compound & system & functional & remark & result \\
\hline
pristine Cu(111) & reaction [CH3O3S]* + HfCp(NMe2)3 → NMe2* + [CH3O3S]Hf(C5H5)(NMe2)2* (HfCp(NMe2)3 = (cyclopentadienyl)tris(dimethylamido)hafnium) at a full inhibitor layer of methanesulfonic acid (bound by MeSO3H → CH3SO3* + ½ H2; 5.4 per nm²), less one molecule per cell,, 1.48 nm² supercell & r2SCAN+rVV10 & an unconfirmed saddle; the reference layer relaxed to a lower form & QTAIM charge of the reacting Cu atom at the transition state 0.14 e; QTAIM charge of the reacting O atom at the transition state -1.43 e; QTAIM charge of the reacting Hf atom at the transition state 2.51 e; QTAIM charge of the reacting N atom at the transition state -1.16 e \\
SiF₂I₂ on Si-terminated NbSi₂(10-12) & - & r2SCAN+rVV10//rev-vdW-DF2 & the same calculation in rev-vdW-DF2 missed its lab check on binding energies & harmonic-oscillator adsorption free energy at 10 Pa, 200 °C 0.77 eV; harmonic-oscillator adsorption free energy at 10 Pa, 300 °C 1.03 eV; harmonic-oscillator adsorption free energy at 10 Pa, 400 °C 1.28 eV \\
the gas-phase dissociation GeMe3(iPr) → GeMe2(iPr) + CH3 & - & B2GP-PLYP-D3(BJ)//ωB97X-D3(BJ) & not checked against measurements & 0 K bond dissociation energy 3.39 eV \\
bond scission of adsorbed CH₃CH(CH₃)CH₂C(CH₃)CH₃ that gives CH₃CH(CH₃)CHC(CH₃)CH₃* and H* on ruthenium (10-11) & - & optB88-vdW//rev-vdW-DF2 & not checked against measurements & surface reaction energy ΔE, each adsorbate in its own cell -0.51 eV \\